According to LAK, InVTe4 in P21/m (spins ferromagnetic) has a computed band gap of 0.00 eV.

At the HSE06@PBE level, monoclinic SnGe3Te4 in Cm shows a computed band gap of 0.38 eV.

According to HSE06@PBE, In2GaAlP4 in P-4m2 (+1% biaxial strain in the (001) plane) has a computed band gap of 2.00 eV. When unstrained Al0.25Ga0.25In0.5P (alloy, F-43m) is measured, the band gap is 2.25 eV (disordered alloy, at direct-indirect crossover composition).

According to rev-vdW-DF2, monoclinic Mo2SeTe3 in P21/m (under +1.12% shear between [001] and [010]) has a computed band gap of 0.00 eV.

According to PBE+D4, hexagonal InGaS2 in P-6m2 has a computed band gap of 0.90 eV.

According to PBEsol, tetragonal K2NaBiF6 in P4/mmm (at 3 GPa) has a computed band gap of 3.15 eV.

At the HSE03 level, BaSnO2 in P4mm (-1.5% biaxial strain in the (001) plane) shows a computed band gap of 1.48 eV.

According to PBEsol, WCrO6 in P21 has a computed band gap of 1.19 eV.

According to RPBE, orthorhombic PtCuGe2 in Pnnm has a computed band gap of 0.00 eV.

At the r2SCAN level, cubic Ag6AsPO8 in P23 shows a computed band gap of 0.26 eV.

According to PBE+D3(BJ), trigonal Ga3P2As in P3m1 (under +4.5% shear between [11-20] and [0001]) has a computed band gap of 1.08 eV.

According to WC, tetragonal Ni2SSe in P-4m2 has a computed band gap of 0.00 eV.

According to HSE06@PBE, trigonal SnPtS2Se2 in P3m1 has a computed band gap of 0.68 eV.

At the HSE06@PBE level, tetragonal Sr2BiNbO6 in I4/m (using the Ba2BiNbO6 cell parameters) shows a computed band gap of 3.59 eV.

At the PBE0 level, double perovskite LiSr2ReO6 in Fm-3m shows a computed band gap of 3.82 eV.

According to PBEsol, monoclinic MoReS2Te2 in Pm has a computed band gap of 0.00 eV.